Computed values

crystal  space group  system  theory  remark  result  experiment
InAlO3  R3m  -2.4% biaxial strain in the (0001) plane  PBEsol on HSE06 bands with spin–orbit coupling  -  directionally averaged electron mobility at 300 K 324.5 cm²/Vs; directionally averaged electron mobility in the plane of the applied strain at T = 300 K 330.1 cm²/Vs; μ_n (300 K, normal to strain plane) 313.2 cm²/Vs  -
c-boron monoarsenide  -  -  PBEsol on HSE06 bands with spin–orbit coupling  -  directionally averaged electron mobility at 300 K 1353 cm²/Vs; hole mobility at 300 K averaged over x, y and z 2124 cm²/Vs  -
MgO  Fm-3m  +1.5% shear strain between [001] and [110]  PBEsol on HSE06 bands with spin–orbit coupling  -  directionally averaged electron mobility at 300 K 299.4 cm²/Vs  unstrained MgO (Fm-3m): electron mobility = 10 cm²/(V s)
aluminium antimonide (AlSb)  -  -  PBEsol on HSE06 bands with spin–orbit coupling  -  directionally averaged electron mobility at 300 K 343.7 cm²/Vs; directionally averaged electron mobility in the plane of the applied strain at T = 300 K 343.7 cm²/Vs; μ_n (300 K, normal to strain plane) 343.7 cm²/Vs; hole mobility at 300 K averaged over x, y and z 460.9 cm²/Vs; ⟨μ_h⟩ in the strained plane (300 K) 460.9 cm²/Vs; hole mobility perpendicular to the strained plane at 300 K 460.9 cm²/Vs  electron mobility = 200 cm²/(V s) (ZnS type), hole mobility = 400 cm²/(V s) (zincblende, 300 K)
AlBN2  R3m  -1.5% biaxial strain in the (0001) plane  PBEsol on HSE06 bands with spin–orbit coupling  -  directionally averaged electron mobility at 300 K 273.6 cm²/Vs; directionally averaged electron mobility in the plane of the applied strain at T = 300 K 236.8 cm²/Vs; μ_n (300 K, normal to strain plane) 347.2 cm²/Vs  -
3C-carborundum  F-43m, cubic  +4.5% biaxial strain in the (110) plane  PBEsol on HSE06 bands with spin–orbit coupling  -  directionally averaged electron mobility at 300 K 1416 cm²/Vs; directionally averaged electron mobility in the plane of the applied strain at T = 300 K 1455 cm²/Vs; μ_n (300 K, normal to strain plane) 1339 cm²/Vs; hole mobility at 300 K averaged over x, y and z 355.1 cm²/Vs; ⟨μ_h⟩ in the strained plane (300 K) 147.5 cm²/Vs; hole mobility perpendicular to the strained plane at 300 K 770.2 cm²/Vs  unstrained SiC (3C, F-43m): electron mobility = 1000 cm²/(V s) (low field), hole mobility = 100 cm²/(V s) (298 K)
gallium scandium nitride (GaScN2)  R3m, rhombohedral  -  PBEsol on HSE06 bands with spin–orbit coupling  -  directionally averaged electron mobility at 300 K 807.7 cm²/Vs; basal-plane electron mobility at 300 K 890.9 cm²/Vs; mobility of electrons parallel to the c axis at T = 300 K 641.2 cm²/Vs; hole mobility at 300 K averaged over x, y and z 32.02 cm²/Vs; hole mobility perpendicular to the c axis at 300 K 42.31 cm²/Vs; hole mobility parallel to c at T = 300 K 11.45 cm²/Vs  -
ZnO  F-43m  -  PBEsol on HSE06 bands with spin–orbit coupling  -  directionally averaged electron mobility at 300 K 311.0 cm²/Vs  ZnO (phase not stated): electron mobility = 183 cm²/(V s) (single crystal, 2e+18 carriers per cm³, 298 K, Hall mobility, n-type, gas-phase grown)
AlBAs2  P-4m2  -  PBEsol on HSE06 bands with spin–orbit coupling  -  directionally averaged electron mobility at 300 K 196.2 cm²/Vs; basal-plane electron mobility at 300 K 168.1 cm²/Vs; mobility of electrons parallel to the c axis at T = 300 K 252.4 cm²/Vs; electron mobility parallel to the applied stress at 300 K 168.1 cm²/Vs; average μ_e perpendicular to the stress direction at T = 300 K 210.2 cm²/Vs; hole mobility at 300 K averaged over x, y and z 835.7 cm²/Vs  -
aluminium nitride (AlN)  -  -0.75% uniaxial strain along [11-20]  PBEsol on HSE06 bands with spin–orbit coupling  -  directionally averaged electron mobility at 300 K 802.6 cm²/Vs; electron mobility parallel to the applied stress at 300 K 910.8 cm²/Vs; average μ_e perpendicular to the stress direction at T = 300 K 748.5 cm²/Vs; hole mobility at 300 K averaged over x, y and z 64.28 cm²/Vs; hole mobility parallel to the applied stress at 300 K 23.59 cm²/Vs; mean hole mobility transverse to the applied stress at 300 K 84.63 cm²/Vs  unstrained AlN (P63mc): electron mobility = 426 cm²/(V s); unstrained AlN (wurtzite, P63mc): hole mobility = 14 cm²/(V s) (300 K, intrinsic)
InGaP2  P3m1  +1.2% uniaxial strain along [0001]  PBEsol on HSE06 bands with spin–orbit coupling  -  directionally averaged electron mobility at 300 K 2383 cm²/Vs; electron mobility parallel to the applied stress at 300 K 2166 cm²/Vs; average μ_e perpendicular to the stress direction at T = 300 K 2492 cm²/Vs; hole mobility at 300 K averaged over x, y and z 177.3 cm²/Vs; hole mobility parallel to the applied stress at 300 K 104.1 cm²/Vs; mean hole mobility transverse to the applied stress at 300 K 213.9 cm²/Vs  Ga0.5In0.5P (alloy, F-43m): electron mobility = 3000 cm²/(V s) (2e+15 carriers per cm³, 300 K, undoped, n-type), hole mobility = 40 cm²/(V s) (1e+18 carriers per cm³, 300 K, p-type, Zn-doped)
B1 barium monosulfide  -  -1.5% biaxial strain in the (111) plane  PBEsol on HSE06 bands with spin–orbit coupling  -  directionally averaged electron mobility at 300 K 42.78 cm²/Vs; directionally averaged electron mobility in the plane of the applied strain at T = 300 K 43.06 cm²/Vs; μ_n (300 K, normal to strain plane) 42.24 cm²/Vs  -
MgZnO2  P-4m2  -0.8% biaxial strain in the (100) plane  PBEsol on HSE06 bands with spin–orbit coupling  -  directionally averaged electron mobility at 300 K 185.5 cm²/Vs; directionally averaged electron mobility in the plane of the applied strain at T = 300 K 181.5 cm²/Vs; μ_n (300 K, normal to strain plane) 193.6 cm²/Vs  -
antifluorite diberyllium carbide  -  +1.6% uniaxial strain along [111]  PBEsol on HSE06 bands with spin–orbit coupling  -  directionally averaged electron mobility at 300 K 2063 cm²/Vs; electron mobility parallel to the applied stress at 300 K 2042 cm²/Vs; average μ_e perpendicular to the stress direction at T = 300 K 2074 cm²/Vs; hole mobility at 300 K averaged over x, y and z 902.6 cm²/Vs; hole mobility parallel to the applied stress at 300 K 511.5 cm²/Vs; mean hole mobility transverse to the applied stress at 300 K 1098 cm²/Vs  -
rocksalt barium monotelluride  -  -  PBEsol on HSE06 bands with spin–orbit coupling  -  directionally averaged electron mobility at 300 K 56.12 cm²/Vs; electron mobility parallel to the applied stress at 300 K 56.12 cm²/Vs; average μ_e perpendicular to the stress direction at T = 300 K 56.12 cm²/Vs; hole mobility at 300 K averaged over x, y and z 39.41 cm²/Vs; hole mobility parallel to the applied stress at 300 K 39.41 cm²/Vs; mean hole mobility transverse to the applied stress at 300 K 39.41 cm²/Vs  -
zincblende SiGe  -  -0.5% biaxial strain in the (001) plane  PBEsol on HSE06 bands with spin–orbit coupling  -  directionally averaged electron mobility at 300 K 1074 cm²/Vs; directionally averaged electron mobility in the plane of the applied strain at T = 300 K 863.3 cm²/Vs; μ_n (300 K, normal to strain plane) 1496 cm²/Vs; hole mobility at 300 K averaged over x, y and z 1888 cm²/Vs; ⟨μ_h⟩ in the strained plane (300 K) 2000 cm²/Vs; hole mobility perpendicular to the strained plane at 300 K 1663 cm²/Vs  -
wurtzite ZnS  P63mc  -  PBEsol on HSE06 bands with spin–orbit coupling  -  directionally averaged electron mobility at 300 K 456.0 cm²/Vs; basal-plane electron mobility at 300 K 448.3 cm²/Vs; mobility of electrons parallel to the c axis at T = 300 K 471.4 cm²/Vs; directionally averaged electron mobility in the plane of the applied strain at T = 300 K 448.3 cm²/Vs; μ_n (300 K, normal to strain plane) 471.4 cm²/Vs; hole mobility at 300 K averaged over x, y and z 40.97 cm²/Vs  ZnS (phase not stated): hole mobility = 10 cm²/(V s) (300 K, high purity); ZnS (wurtzite, P63mc): electron mobility = 165 cm²/(V s) (along c, drift mobility); ZnS (zincblende, F-43m): electron mobility = 0.014 m²/(V s) (293 K); ZnS (α, wurtzite, P63mc): electron mobility = 165 cm²/(V s) (in the basal plane)
gallium(III) antimonide (GaSb)  -  -2% uniaxial strain along [001]  PBEsol on HSE06 bands with spin–orbit coupling  -  directionally averaged electron mobility at 300 K 22340 cm²/Vs; electron mobility parallel to the applied stress at 300 K 23960 cm²/Vs; average μ_e perpendicular to the stress direction at T = 300 K 21530 cm²/Vs; hole mobility at 300 K averaged over x, y and z 2429 cm²/Vs; hole mobility parallel to the applied stress at 300 K 3792 cm²/Vs; mean hole mobility transverse to the applied stress at 300 K 1747 cm²/Vs  unstrained GaSb (ZnS type, F-43m): hole mobility = 1400 cm²/(V s); unstrained GaSb (cubic, F-43m): electron mobility = 4000 cm²/(V s) (300 K)
indium mononitride (InN)  -  +0.5% uniaxial strain along [0001]  PBEsol on HSE06 bands with spin–orbit coupling  doubtful: the result may have an error that comes from the set-up or the analysis  directionally averaged electron mobility at 300 K 5398 cm²/Vs; electron mobility parallel to the applied stress at 300 K 5317 cm²/Vs; average μ_e perpendicular to the stress direction at T = 300 K 5438 cm²/Vs  unstrained InN (wurtzite, P63mc): electron mobility = 3200 cm²/(V s)
InAl2N3  I-4m2  -  PBEsol on HSE06 bands with spin–orbit coupling  -  directionally averaged electron mobility at 300 K 714.0 cm²/Vs; basal-plane electron mobility at 300 K 675.4 cm²/Vs; mobility of electrons parallel to the c axis at T = 300 K 791.2 cm²/Vs; hole mobility at 300 K averaged over x, y and z 22.49 cm²/Vs; hole mobility perpendicular to the c axis at 300 K 23.53 cm²/Vs; hole mobility parallel to c at T = 300 K 20.41 cm²/Vs  -
AlBP2  R3m, rhombohedral  -  PBEsol on HSE06 bands with spin–orbit coupling  doubtful  directionally averaged electron mobility at 300 K 462.5 cm²/Vs; mobility of electrons parallel to the c axis at T = 300 K 600.2 cm²/Vs; directionally averaged electron mobility in the plane of the applied strain at T = 300 K 496.9 cm²/Vs; hole mobility at 300 K averaged over x, y and z 271.1 cm²/Vs; hole mobility perpendicular to the c axis at 300 K 363.9 cm²/Vs; hole mobility parallel to c at T = 300 K 85.52 cm²/Vs  -